r2SCAN on HSE06 geometries gives a Cr-on-Al substitution (Cr_Al) in w-AlN (charge -2, spin 5/2, about C3v symmetry) a net spin on all the Al atoms of 0.39 electrons, a net spin on all the Cr atoms of 4.14 electrons and a net spin on all the N atoms of 0.48 electrons.